First-principles data

| compound | system | functional | remark | result |
|---|---|---|---|---|
| amorphous InGaZnO4 quenched at 270 K/ps | In atom (bonded to 5 O at 2.03 to 2.20 Å) (the lower in coupling of 2 such), non-defective cell, melt-quench realization 3 | r2SCAN with semicore states | such values missed their lab check, which had only other elements; a learned potential made the glass | ¹¹⁵In nuclear quadrupole coupling constant (C_Q) -235 MHz |
| amorphous ternary oxide containing indium and gallium in a mole ratio of 3 to 1 | In atom (bonded to 4 O; 3.72 Å from the defect) at interstitial H (charge -1; as H on metal; nearest metals In at 1.9 Å, In at 2.0 Å, In at 3.2 Å, In at 3.4 Å and In at 3.5 Å) | LAK on r2SCAN geometries | such values missed their lab check, which had only other elements; a learned potential made the glass; usually not the lowest form at this charge | ¹¹⁵In nuclear quadrupole coupling constant (C_Q) -344 MHz |
| amorphous ternary oxide containing indium and gallium in a mole ratio of 2 to 1 | In atom (bonded to 6 O; 2.71 Å from the defect) at interstitial H (charge +1; as a hydroxyl; nearest metals In at 2.4 Å, In at 2.6 Å, In at 2.7 Å, In at 2.7 Å and Ga at 2.9 Å) | HSE06 on r2SCAN geometries | such values missed their lab check, which had only other elements; a learned potential made the glass | ¹¹⁵In nuclear quadrupole coupling constant (C_Q) -270 MHz |
| amorphous In-Ga-Zn-O (In:Ga:Zn = 1:3:6) | In atom (neighbours O at 2.05, 2.21, 2.24 and 2.30 Å; H at 1.72 Å; nearest metal Zn at 3.02 Å; 1.72 Å from the defect) at an O vacancy holding two H (charge 0; as two H on metals; the missing O was bonded to 1 In, 1 Ga and 2 Zn; nearest metals Ga at 1.8 Å, Zn at 1.8 Å, Zn at 2.5 Å, In at 2.9 Å and Zn at 3.5 Å) | r2SCAN | such values missed their lab check, which had only other elements; a learned potential made the glass; includes a lasting rearrangement of the glass | ¹¹⁵In nuclear quadrupole coupling constant (C_Q) -566 MHz; asymmetry parameter η of the electric field gradient tensor 0.70 |
| amorphous ternary oxide containing indium and gallium in a mole ratio of 1 to 1 | In atom (bonded to 6 O at 2.03 to 2.47 Å), non-defective cell, melt-quench realization 3 | LAK on r2SCAN geometries | such values missed their lab check, which had only other elements; a learned potential made the glass | ¹¹⁵In nuclear quadrupole coupling constant (C_Q) 209 MHz |
| amorphous In-Zn oxide (In:Zn = 5:1) | In atom (bonded to 6 O; 3.87 Å from the defect) at an O vacancy (charge 0; the missing O was bonded to 3 In and 1 Zn; nearest metals In at 1.8 Å, Zn at 2.4 Å, In at 2.6 Å, In at 2.7 Å and In at 3.0 Å) | HSE06 on r2SCAN geometries | such values missed their lab check, which had only other elements; a learned potential made the glass; it may ionize in a larger cell | ¹¹⁵In nuclear quadrupole coupling constant (C_Q) 241 MHz |
| amorphous In-Ga-Zn oxide (In:Ga:Zn = 2:2:1) | In atom (bonded to 5 O; 2.69 Å from the defect) at interstitial H (charge +1; as a hydroxyl; nearest metals Zn at 2.4 Å, In at 2.6 Å, In at 2.7 Å, Zn at 2.8 Å and Ga at 2.9 Å) | r2SCAN | such values missed their lab check, which had only other elements; a learned potential made the glass | ¹¹⁵In nuclear quadrupole coupling constant (C_Q) -155 MHz; asymmetry parameter η of the electric field gradient tensor 0.46 |
| am-In2O3 | In atom (bonded to 4 O; to 5 O without the defect; 2.64 Å from the defect) at an O vacancy (charge +2; the missing O was bonded to 3 In; nearest metals In at 2.2 Å, In at 2.6 Å, In at 2.7 Å, In at 3.4 Å and In at 3.7 Å) | r2SCAN | such values missed their lab check, which had only other elements; a learned potential made the glass; includes a lasting rearrangement of the glass | ¹¹⁵In nuclear quadrupole coupling constant (C_Q) 329 MHz; asymmetry parameter η of the electric field gradient tensor 0.39 |
| amorphous In-Ga-Zn oxide (In:Ga:Zn = 5:1:3) | In atom (bonded to 6 O; to 5 O without the defect; 2.85 Å from the defect) at interstitial H (charge -1; as a hydroxyl; nearest metals Zn at 2.5 Å, Zn at 2.6 Å, Zn at 2.6 Å, In at 2.9 Å and In at 2.9 Å) | HSE06 on r2SCAN geometries | such values missed their lab check, which had only other elements; a learned potential made the glass; metals trap two of the electrons, and in HSE06 such forms are almost never as stable as charge +1; includes a lasting rearrangement of the glass | ¹¹⁵In nuclear quadrupole coupling constant (C_Q) -256 MHz |
| amorphous In-Ga-Zn-O (In:Ga:Zn = 4:1:1) | In atom (bonded to 6 O; 3.77 Å from the defect) (the lower in coupling of 2 such) at an O vacancy (charge +2; the missing O was bonded to 2 In, 1 Ga and 1 Zn; nearest metals Ga at 2.3 Å, In at 2.3 Å, In at 2.5 Å, Zn at 2.7 Å and In at 3.6 Å) | LAK on r2SCAN geometries | such values missed their lab check, which had only other elements; a learned potential made the glass; includes a lasting rearrangement of the glass | ¹¹⁵In nuclear quadrupole coupling constant (C_Q) -113 MHz |
| amorphous In-Ga-Zn-O (In:Ga:Zn = 2:1:2) | In atom (bonded to 5 O; 3.43 Å from the defect) at an O vacancy holding two H (charge 0; as two H on metals; the missing O was bonded to 2 In, 1 Ga and 1 Zn; nearest metals Zn at 1.9 Å, In at 2.2 Å, Ga at 2.3 Å, In at 2.6 Å and Zn at 3.1 Å) | HSE06 on r2SCAN geometries | such values missed their lab check, which had only other elements; a learned potential made the glass; includes a lasting rearrangement of the glass | ¹¹⁵In nuclear quadrupole coupling constant (C_Q) 325 MHz |
| amorphous In-Ga-Zn-O (In:Ga:Zn = 4:2:3) | In atom (bonded to 5 O; 3.36 Å from the defect) at interstitial H (charge +1; as a hydroxyl; nearest metals Zn at 2.3 Å, Zn at 2.6 Å, Zn at 2.7 Å, In at 2.8 Å and In at 2.8 Å) | HSE06 on r2SCAN geometries | such values missed their lab check, which had only other elements; a learned potential made the glass; the sign means little, as η is near 1 | ¹¹⁵In nuclear quadrupole coupling constant (C_Q) 204 MHz |
| amorphous In-Ga-Zn-O (In:Ga:Zn = 3:1:1) | In atom (bonded to 6 O; 2.84 Å from the defect) at interstitial H (charge -1; as a hydroxyl; nearest metals Zn at 2.3 Å, Zn at 2.5 Å, In at 2.5 Å, In at 2.8 Å and Ga at 3.0 Å) | r2SCAN | such values missed their lab check, which had only other elements; a learned potential made the glass; metals trap two of the electrons, and in HSE06 such forms are almost never as stable as charge +1; includes a lasting rearrangement of the glass | ¹¹⁵In nuclear quadrupole coupling constant (C_Q) 127 MHz; asymmetry parameter η of the electric field gradient tensor 0.72 |
| amorphous In-Ga-Zn oxide (In:Ga:Zn = 2:1:3) | In atom (bonded to 5 O and 1 H; to 5 O without the defect; 2.07 Å from the defect) at an O vacancy holding two H (charge 0; as two H on metals; the missing O was bonded to 1 In and 2 Zn; nearest metals Zn at 2.2 Å, In at 2.2 Å, Zn at 2.4 Å, In at 2.9 Å and Zn at 3.2 Å) | r2SCAN | such values missed their lab check, which had only other elements; a learned potential made the glass | ¹¹⁵In nuclear quadrupole coupling constant (C_Q) -195 MHz; asymmetry parameter η of the electric field gradient tensor 0.45 |
| amorphous ternary oxide containing indium and zinc in a mole ratio of 1 to 3 | In atom (bonded to 4 O; to 5 O without the defect; 2.40 Å from the defect) at an O vacancy holding two H (charge 0; as two H on metals; the missing O was bonded to 2 In and 2 Zn; nearest metals Zn at 1.9 Å, Zn at 2.3 Å, In at 2.4 Å, In at 2.6 Å and Zn at 2.7 Å) | LAK on r2SCAN geometries | such values missed their lab check, which had only other elements; a learned potential made the glass; includes a lasting rearrangement of the glass | ¹¹⁵In nuclear quadrupole coupling constant (C_Q) -157 MHz |
| amorphous In-Ga-Zn oxide (In:Ga:Zn = 1:1:2) | In atom (bonded to 5 O; 3.08 Å from the defect) at interstitial H (charge -1; as H on metal; nearest metals Ga at 1.7 Å, In at 1.9 Å, Zn at 2.7 Å, In at 3.1 Å and Zn at 3.2 Å) | HSE06 on r2SCAN geometries | such values missed their lab check, which had only other elements; a learned potential made the glass; usually not the lowest form at this charge | ¹¹⁵In nuclear quadrupole coupling constant (C_Q) -201 MHz |